tetragonal ordered Ga0.5Al0.5Sb in P-4m2, vanadium incorporated on the aluminum sublattice, ordered alloy
functional: HSE
dNN(V–Sb) at q = 0: 2.67 angstrom
V displacement from the ideal lattice site, charge state 0: 0.04 angstrom
dNN(V–Sb) at q = -1: 2.70 angstrom
V displacement from the ideal lattice site, charge state -1: 0.15 angstrom